Simulation summary

optB88-vdW//r²SCAN+rVV10 gives the reaction Ru(EtCp)(dmpd) → Ru(EtCp)* + dmpd* (Ru(EtCp)(dmpd) = (2,4-dimethylpentadienyl)(ethylcyclopentadienyl)ruthenium) on bare cubic TaN(100), distorted (1.54 nm² cell) (remark: r2SCAN+rVV10 missed its lab check on barriers; a higher saddle may lie on the way; a structure isn't fully relaxed; an unconfirmed saddle; its electronic state is in doubt; the ideal slab's distortion is peculiar to this cell) a transition-state energy (relative to the separated reactants) of -1.32 eV.
optB88-vdW//r²SCAN+rVV10 gives the reaction HfCp2Me2 → C12H15Hf* + H* (by C-H scission; HfCp2Me2 = bis(cyclopentadienyl)dimethylhafnium) at a full inhibitor layer of aniline (bound by aniline → C6H6N* + ½ H2; 1.9 per nm²), less one molecule per cell, on clean (0001) surface of ruthenium (surface cell area 1.57 nm²) (remark: not checked against measurements) a transition-state energy (relative to the separated reactants) of -0.77 eV, an activation barrier (from the adsorbed state) of 0.49 eV, a shift of the transition-state energy by the inhibitor (inhibited less uninhibited surface, each at its best site) of 0.20 eV and a reaction energy (from the separated reactants to the adsorbed products) of -1.65 eV.
HSE06-D3(BJ)//r²SCAN+rVV10 predicts that the reaction MoCl5 → MoCl4* + Cl* at a full inhibitor layer of acetic acid (bound by AcOH + OH* → C2H3O2* + H2O; 4.1 per nm²), less one molecule per cell, on amorphous MoO3 with an OH density of 4.1 nm⁻², as a model of native Mo oxide (surface cell area 1.46 nm²) (remark: not checked against measurements; a structure isn't fully relaxed; from a constrained structure, not a true saddle; its electronic state is in doubt; may be too low, as electrons probably enter the slab's coarsely sampled conduction band; one patch of a glass that a learned potential made; the reference layer relaxed to a lower form) has a transition-state energy (relative to the separated reactants) of -0.51 eV and a shift of the transition-state energy by the inhibitor (inhibited less uninhibited surface, each at its best site) of -0.09 eV.
rev-vdW-DF2//r²SCAN+rVV10 predicts that the reaction Ru(EtCp)(dmpd) → C14H19Ru* + H* (by C-H scission; Ru(EtCp)(dmpd) = (2,4-dimethylpentadienyl)(ethylcyclopentadienyl)ruthenium) at a full inhibitor layer of butanethiol (bound by BuSH → C4H9S* + ½ H2; 6.1 per nm²), less one molecule per cell, on clean (111) surface of copper (surface cell area 1.48 nm²) (remark: not checked against measurements; an unconfirmed saddle) has a transition-state energy (relative to the separated reactants) of 2.85 eV, an activation barrier (from the adsorbed state) of 3.39 eV and a shift of the transition-state energy by the inhibitor (inhibited less uninhibited surface, each at its best site) of 2.52 eV.
r²SCAN+rVV10 predicts that the reaction [C6H6N]* + W(CO)6 → [C6H6N]W(CO)5* + CO at a full inhibitor layer of aniline (bound by aniline → C6H6N* + ½ H2; 4.5 per nm²) on bare (100) face of TiN (surface cell area 1.78 nm²) (remark: not checked against measurements; from a constrained structure, not a true saddle) has a transition-state energy (relative to the separated reactants) of 5.08 eV.
r²SCAN+rVV10 gives the reaction O-H* + Ru(tmm)(CO)3 → O-Ru(CO)3(tmm·H)* (Ru(tmm)(CO)3 = tricarbonyl(trimethylenemethane)ruthenium) at a full inhibitor layer of phenol (bound by phenol + OH* → C6H5O* + H2O; 4.1 per nm²), less one molecule per cell, on amorphous SiO2 with 4.1 OH per nm² (1.45 nm² cell) (remark: not checked against measurements; from a constrained structure, not a true saddle; one patch of a glass that a learned potential made; the slab has a lower form) a transition-state energy (relative to the separated reactants) of 1.17 eV, an activation barrier (from the adsorbed state) of 1.80 eV and a shift of the transition-state energy by the inhibitor (inhibited less uninhibited surface, each at its best site) of 1.00 eV.
ωB97M-V//r²SCAN+rVV10 predicts that the reaction N-H* + Ru(tmm)(CO)3 → N-Ru(CO)3(tmm·H)* (Ru(tmm)(CO)3 = tricarbonyl(trimethylenemethane)ruthenium) at a full inhibitor layer of 1,2-ethanedithiol (bound by ethanedithiol + NH2* → C2H5S2* + NH3; 3.4 per nm²), less one molecule per cell, on NH2/NH-terminated amorphous Si3N4 (4.3 NH2/nm², 4.3 NH/nm²) (surface cell area 1.16 nm²) (remark: not checked against measurements; from a constrained structure, not a true saddle; its edge-sharing tetrahedra may be unusually reactive; one patch of a glass that a learned potential made; the reference layer relaxed to a lower form; the slab has a lower form; the true top may be higher) has a transition-state energy (relative to the separated reactants) of 0.55 eV and a shift of the transition-state energy by the inhibitor (inhibited less uninhibited surface, each at its best site) of 0.00 eV.
HSE06-D3(BJ)//r²SCAN+rVV10 predicts that the reaction O-H* + WOCl4 → O-WOCl3* + HCl at a full inhibitor layer of (dimethylamino)trimethylsilane (bound by SiMe3(NMe2) + H* → SiC3H9* + C2H7N; 2.7 per nm²), less one molecule per cell, on amorphous Al2O3 with 7.2 OH per nm² (1.11 nm² cell) (remark: not checked against measurements; one patch of a glass that a learned potential made; the slab has a lower form) has a transition-state energy (relative to the separated reactants) of -0.96 eV, an activation barrier (from the adsorbed state) of 0.56 eV, a shift of the transition-state energy by the inhibitor (inhibited less uninhibited surface, each at its best site) of 0.54 eV, a reaction energy (from the separated reactants to the adsorbed products) of -1.74 eV and a reaction energy (from the separated reactants to the separated products) of -1.48 eV.
r²SCAN+rVV10 gives the reaction SiH3(NSi2H6) → SiH3(NSi2H6)* (between the inhibitors) at a full inhibitor layer of aniline (bound by aniline → C6H6N* + ½ H2; 2.7 per nm²) on clean (110) surface of tungsten (surface cell area 1.48 nm²) (remark: not checked against measurements; the inhibitors move aside, over an unknown barrier; the top may be a constrained point on the way into the layer) a transition-state energy (relative to the separated reactants) of -0.35 eV and an activation barrier (from the adsorbed state) of 0.30 eV.
ωB97M-V//r²SCAN+rVV10 predicts that the reaction [C6H5O3P]H* + Hf(NMe2)4 → [C6H5O3P]Hf(NMe2)3* + HNMe2 (Hf(NMe2)4 = tetrakis(dimethylamido)hafnium) at a full inhibitor layer of phenylphosphonic acid (bound by PhPO3H2 + OH* → PC6H5O3* + H* + H2O; 3.3 per nm²) on a-HfO2 with a surface OH coverage of 6.7 per nm² (surface cell area 1.19 nm²) (remark: not checked against measurements; one patch of a glass that a learned potential made; the top may be a constrained point on the way into the layer) has a transition-state energy (relative to the separated reactants) of -0.15 eV.
rev-vdW-DF2//r²SCAN+rVV10 predicts that the reaction [C3H9O3Si]* + Ru(tmm)(CO)3 → [C3H9O3Si]Ru(tmm)(CO)2* + CO (Ru(tmm)(CO)3 = tricarbonyl(trimethylenemethane)ruthenium) at a full inhibitor layer of trimethoxy(propyl)silane (bound by Si(nPr)(OMe)3 → SiC6H15O3* + ½ H2; 1.4 per nm²) on bare Co(0001) (1.47 nm² cell) (remark: not checked against measurements; from a constrained structure, not a true saddle; the true top may be higher) has a transition-state energy (relative to the separated reactants) of 2.04 eV and an activation barrier (from the adsorbed state) of 2.49 eV.
r²SCAN+rVV10 gives the reaction Mo(C6H6)* + H2 → Mo(H2)* + C6H6 on amorphous WO3 with 4.1 OH per nm² (a model of tungsten's native oxide), carrying the product of Mo(C6H6)2 → Mo(C6H6)* + C6H6 (surface cell area 1.46 nm²) (remark: not checked against measurements; a lower path may exist; one patch of a glass that a learned potential made; the precursor's own reaction is doubtful; the products lie above the transition state; the reference surface relaxed to a lower form) a transition-state energy (relative to the separated reactants) of 0.63 eV.
optB88-vdW//r²SCAN+rVV10 gives the reaction Si-H* + Hf(NEtMe)4 → Si-Hf(NEtMe)3* + HNEtMe (Hf(NEtMe)4 = tetrakis(ethylmethylamido)hafnium) on dimerized (100) face of Si0.5Ge0.5 (2×1 reconstruction, every dimer atom singly H-terminated) (surface cell area 1.22 nm²) (remark: r2SCAN+rVV10 missed its lab check on barriers; one random arrangement of the alloy) a transition-state energy (relative to the separated reactants) of -0.50 eV.
optB88-vdW//r²SCAN+rVV10 gives the reaction Ru(acac)2(CO)2 → Ru(acac)(CO)2* + acac* (Ru(acac)2(CO)2 = bis(acetylacetonato)dicarbonylruthenium) on hydroxylated monoclinic ZrO2(-111), with 4.5 bridging OH per nm² (1.33 nm² cell) (remark: r2SCAN+rVV10 missed its lab check on barriers; a higher saddle may lie on the way) a transition-state energy (relative to the separated reactants) of -0.71 eV.
r²SCAN+rVV10 gives the reaction [C4H9S]* + MoO2Cl2 → Cl* + [C4H9S]MoO2Cl at a full inhibitor layer of butanethiol (bound by BuSH + OH* → C4H9S* + H2O; 5.7 per nm²), less one molecule per cell, on w-CoO(0001) with a bridging OH density of 5.7 × 10¹⁴ cm⁻² (Co native oxide model) (surface cell area 1.40 nm²) (remark: not checked against measurements; from a constrained structure, not a true saddle; its electronic state is in doubt; the top may be a constrained point on the way into the layer) a transition-state energy (relative to the separated reactants) of 0.42 eV.
optB88-vdW//r²SCAN+rVV10 predicts that the reaction ZnEt2 → ZnEt* + Et* (ZnEt2 = diethylzinc) at a full inhibitor layer of butanethiol (bound by BuSH → C4H9S* + ½ H2; 5.9 per nm²) on clean (110) surface of molybdenum (surface cell area 1.54 nm²) (remark: not checked against measurements; from a constrained structure, not a true saddle; the inhibitors move aside, over an unknown barrier; the top may be a constrained point on the way into the layer) has a transition-state energy (relative to the separated reactants) of 1.70 eV and a shift of the transition-state energy by the inhibitor (inhibited less uninhibited surface, each at its best site) of 3.36 eV.
optB88-vdW//r²SCAN+rVV10 gives the reaction O-[C3H9Si]* + MoO2Cl2 → O-MoOCl2(O[C3H9Si])* at a full inhibitor layer of (dimethylamino)trimethylsilane (bound by SiMe3(NMe2) + H* → SiC3H9* + C2H7N; 2.8 per nm²) on hydroxylated wz-ZnO(0001) slab with a bridging OH surface density of 5.6 nm⁻² (surface cell area 1.44 nm²) (remark: not checked against measurements; other bonds change too; the polar slab has an unscreened field; the top may be a constrained point on the way into the layer) a transition-state energy (relative to the separated reactants) of 0.81 eV.